First-principles data

[r2SCAN+U] NaSrVO4 (sodium strontium vanadium oxide) in #143: atomic volume = 14.2 A^3/atom
[HSE06+D3] sodium zirconium chloride in #162: ΔH_f = -2.07 eV per atom; vs measured: Na2ZrCl6 (P-3m1): formation enthalpy = -1835 kJ/mol, or -2.113 eV/atom (298 K)
[r2SCAN+U] Cd2CoWO6 (cadmium cobalt tungsten oxide) in #14: magnetic moment = 0.00 μ_B/atom
[r2SCAN linear response] VTcF6 (vanadium technetium fluoride) in #148, transition: Curie: Curie temperature T_C in the mean-field approximation (linear-response method) = 439 K, θ_CW (linear response) = -422 K, linear-response magnon bandwidth W = 91 meV
[r2SCAN with independent particles and HSE06's gap, at long wavelengths] LaScSe3 in Pnma, gap: HSE06, wavelength: 589, thickness: 500: zero-frequency IPA refractive index n(0) = 2.76, independent-particle birefringence Δn in the long-wavelength limit = 0.068
[DFT (r2SCAN)] KCuNiO3 (potassium copper nickel oxide) in #91: maximum local magnetic moment = 0.69 Bohr magnetons, magnetisation μ_0M = 0.00 T, energy advantage of parallel spin alignment over the best alternative arrangement = -10 meV per magnetic atom
[r2SCAN+rVV10] ordered HfI0.5Br1.5 in #31: magnetic moment = 0.00 μ_B/atom
[DFT-PBE] MgNiRuB2 in F222: magnetic moment = 0.00 μ_B/atom